Compound  Space group  System  Method  Remark  Formation energy E_f [eV]
Mo2Ru2CN  Pm  neutral N-on-Ru antisite (next to 2 C and 1 N), 36-atom cell, from the pure elements  DFT (r2SCAN)  -  1.35
Fe2Pt3Ni3  Pmmm  neutral B interstitial defect, 32-atom cell, from the pure elements  DFT (r2SCAN)  -  0.95
Mg2Nb2O7  P-1  neutral interstitial Nb, 44-atom cell, from the pure elements  MACE-MPA-0 (machine-learned potential)  -  1.96
Pt5AgSi  P4/mmm  neutral Si vacancy defect, 28-atom cell, from the pure elements  DFT-LDA  doubtful: it includes the strain energy of another functional's geometry  4.44
ScInCrF6  C2  neutral F vacancy defect (site 3 of 3), 27-atom cell, from the pure elements  r²SCAN+rVV10  doubtful: it includes the strain energy of another functional's geometry  5.93
CaLaAgSi3  Fmmm  neutral La vacancy defect, 24-atom cell, from the pure elements  DFT (PBEsol)  -  4.12
MnPd5Bi  P4/mmm  neutral Pd vacancy defect (12-fold site), 28-atom cell, from the pure elements  DFT (PBEsol)  -  1.76
La2Pd3AuP4  P-4m2  neutral Au-on-Pd antisite (4-fold site), 40-atom cell, from the pure elements  DFT (PBEsol)  -  0.92
La4SbSe2S  Imma  neutral Sb-on-S antisite, 32-atom cell, from the pure elements  DFT (r2SCAN)  -  1.82
Hf3TiIr12  P4/mmm  neutral Hf vacancy defect (site 2 of 2), 32-atom cell, from the pure elements  MACE-MPA-0 (machine-learned potential)  -  5.67
Mo2S3Te  Pmc21  neutral S vacancy defect (site 3 of 3), 24-atom cell, from the pure elements  DFT-LDA  doubtful: it includes the strain energy of another functional's geometry  3.56
Y2TiPt3Al4  P-4m2  neutral Ti-on-Al antisite (site 1 of 3), 30-atom cell, from the pure elements  DFT (r2SCAN)  -  0.66
SiBi3O7  P63  neutral O vacancy (1-fold site), 44-atom cell, from the pure elements  DFT-LDA  doubtful: it includes the strain energy of another functional's geometry  2.85
PtSeTe  P21/m  neutral Se vacancy defect, 24-atom cell, from the pure elements  DFT (r2SCAN)  doubtful: it includes the strain energy of another functional's geometry  1.52
BaSrAl4O8  P-31m  neutral O vacancy defect (4-fold site), 42-atom cell, from the pure elements  r²SCAN+D3(BJ)-ATM  -  6.75
Ta3S2  I4/mmm  neutral O interstitial, 25-atom cell, from the pure elements  SevenNet-l3i5 (machine-learned potential)  doubtful: it includes the strain energy of another functional's geometry  -0.74
Ta2Pd9Ga  P4/mmm  neutral Pd vacancy defect (site 3 of 4), 24-atom cell, from the pure elements  MACE-MPA-0 (machine-learned potential)  -  2.36
FrYPo2  P63/mmc  neutral H interstitial defect, 32-atom cell, from the pure elements  DFT (r2SCAN)  -  1.50
Mg2Zn3S4Se  Imm2  neutral S vacancy defect (site 4 of 4), 30-atom cell, from the pure elements  SevenNet-0 (machine-learned potential)  -  3.84
Tl3CoCl5  I4/mcm  neutral Tl vacancy defect (10-fold site), 36-atom cell, from the pure elements  r²SCAN+rVV10  doubtful: it includes the strain energy of another functional's geometry  2.51
HfRh3Ge2  P63/mmc  neutral Rh interstitial, 36-atom cell, from the pure elements  rMS-RPBEl  doubtful: it includes the strain energy of another functional's geometry  1.75
La2Ir4GaAs3  P-4m2  neutral As vacancy (5-fold site), 30-atom cell, from the pure elements  DFT (r2SCAN)  -  3.00
MnBi2Te4  P-1  neutral Bi-on-Te antisite (site 3 of 4), 28-atom cell, from the pure elements  DFT (r2SCAN)  not the ground state  1.08
La3InO3  C2/m  neutral O vacancy defect (site 3 of 3), 28-atom cell, from the pure elements  DFT-LDA  doubtful: it includes the strain energy of another functional's geometry  6.39